Computed values

| Compound | Symmetry | System | Functional | Remark | Result |
|---|---|---|---|---|---|
| HgTe | P3221 | small electron polaron | r2SCAN+rVV10 | no self-trapped carrier was found | stabilisation energy of the self-trapped state 0.00 eV |
| Zr2N2Se | P63/mmc | small electron polaron | r²SCAN | no self-trapped carrier was found | stabilisation energy of the self-trapped state 0.00 eV |
| B4C | Cm | self-trapped hole polaron | r²SCAN | no self-trapped carrier was found | stabilisation energy of the self-trapped state 0.00 eV |
| Ag2Zr(SeO3)2F2 | Cmce | small electron polaron | r²SCAN | - | stabilisation energy of the self-trapped state 0.20 eV; level depth from the CBM (E_CBM − E) 1.07 eV; strain energy of the distorted lattice 0.87 eV |
| C10H18N2O8Zn | P21/c | self-trapped electron | r2SCAN+rVV10 | - | stabilisation energy of the self-trapped state 1.01 eV; level depth from the CBM (E_CBM − E) 2.40 eV; strain energy of the distorted lattice 1.39 eV |
| Sr2(NO3)(OH)3 | P-62m | small electron polaron | r²SCAN | - | stabilisation energy of the self-trapped state 1.23 eV; level depth from the CBM (E_CBM − E) 3.13 eV; strain energy of the distorted lattice 1.90 eV; hopping barrier 0.47 eV |
| CaGa2S4 | Fddd | small electron polaron | r²SCAN | - | stabilisation energy of the self-trapped state 0.17 eV; level depth from the CBM (E_CBM − E) 1.03 eV; strain energy of the distorted lattice 0.86 eV |
| Mg2ZnN2 | I4/mmm | small electron polaron | r²SCAN | no self-trapped carrier was found | stabilisation energy of the self-trapped state 0.00 eV |
| K4Na2Si6O15 | C2/c | self-trapped hole polaron | r²SCAN | - | stabilisation energy of the self-trapped state 1.21 eV; level energy relative to the VBM (E − E_VBM) 2.73 eV; strain energy of the distorted lattice 1.52 eV; hopping barrier 0.50 eV |
| ErMoO4F | P21/c | small electron polaron | r²SCAN | - | stabilisation energy of the self-trapped state 0.85 eV; level depth from the CBM (E_CBM − E) 1.96 eV; strain energy of the distorted lattice 1.11 eV; hopping barrier 0.38 eV |
| La3BeAlS7 | P63 | small electron polaron | r²SCAN | no self-trapped carrier was found | stabilisation energy of the self-trapped state 0.00 eV |
| HgGa4As4Se | R3m | self-trapped hole polaron | r2SCAN+rVV10 | no self-trapped carrier was found | stabilisation energy of the self-trapped state 0.00 eV |
| KDyS2 | R-3m | self-trapped hole | r2SCAN+rVV10 | no self-trapped carrier was found | stabilisation energy of the self-trapped state 0.00 eV |
| Mg2Al2Se5 | P-3m1 | self-trapped hole polaron | r2SCAN+rVV10 | - | stabilisation energy of the self-trapped state 0.02 eV |
| wurtzstannite Cu2ZnSnS4 | - | small electron polaron | r²SCAN | no self-trapped carrier was found | stabilisation energy of the self-trapped state 0.00 eV |
| lapieite (CuNiSbS3) | - | self-trapped hole polaron | r²SCAN | no self-trapped carrier was found | stabilisation energy of the self-trapped state 0.00 eV |